Computed values

* BaSrGe2O6 (Fm-3m, #225): HSE06 hybrid DFT calculated E_g 1.51 eV
* Zn2SnSiP4 (I-4): HSE06 hybrid DFT calculated E_g 2.03 eV